Simulation summary

- rhombohedral Zr₂CrZn₃ in R-3m: PBEsol elastic constant C33 208.1 GPa, elastic constant C44 75.89 GPa, highest zone-centre vibration of the computed cell 314.8 cm⁻¹, largest spin moment on one atom 1.970 μB, Poisson's ratio (Hill average) 0.281, longitudinal speed of sound in a polycrystal 5.010 km/s
- SrAgZnSi2 in I-4m2: PBEsol elastic constant C33 153.5 GPa, elastic constant C44 62.80 GPa, Drude plasma energy (mean over directions) 4.763 eV, Drude plasma energy (in the basal plane) 4.964 eV, Drude plasma energy (along c) 4.334 eV, resistivity times mean free path, ρλ (mean over directions) 18.54 10⁻¹⁶ Ω m²
- Mg2LaAs2 in P-3m1: r2SCAN elastic constant C33 112.3 GPa, elastic constant C44 52.83 GPa, Poisson's ratio (Hill average) 0.241, longitudinal speed of sound in a polycrystal 5.126 km/s, transverse speed of sound in a polycrystal 2.995 km/s, elastic Debye temperature 342.5 K
- PdCuNiSn2 in P3m1: PBEsol elastic constant C33 207.5 GPa, elastic constant C44 33.24 GPa, Poisson's ratio (Hill average) 0.364, longitudinal speed of sound in a polycrystal 4.404 km/s, transverse speed of sound in a polycrystal 2.033 km/s, elastic Debye temperature 265.2 K